DFT results

amorphous multicomponent oxide with In, Ga and Zn cations in a mole ratio of 3:2:1, In atom (bonded to 5 O; 3.48 Å from the defect) at an O vacancy holding one H (charge -1; as H on metal; the missing O was bonded to 3 In; nearest metals In at 1.9 Å, In at 2.0 Å, In at 2.4 Å, In at 3.0 Å and Ga at 3.5 Å) by HSE06 on r²SCAN geometries (remark: such values missed their lab check, which had only other elements; a learned potential made the glass; metals trap two of the electrons, and in HSE06 such forms are almost never as stable as charge +1) → ¹¹⁵In quadrupole coupling C_Q (eQV_zz/h) -107 MHz
Si(100)-(2×1) with two F atoms per dimer, one at each end, surface Si atom (bonded to 3 Si, and to N of the adsorbate; 1.4 Å below the adsorbate-free surface's top heavy atom) beside reacted ZrCp(NMe2)3 (split into C9H17FN2Zr (with F from the slab, on F) and C2H6N (on Si)), coverage 0.85 per nm² by r²SCAN ΔSCF on r²SCAN+rVV10 geometries (remark: its lab check passed, but had no case like this; other products may be lower; less sure, as electrons probably drifted into a level that the hole pulls down) → EB(Si 2p3/2) (adsorbate-free surface E_vac = 0, calibrated to one experimental line) 106.04 eV, Si 2p3/2 BE shift from the substrate signal 0.50 eV, final-state (screening) contribution to the Si 2p3/2 binding energy shift from the substrate line 0.37 eV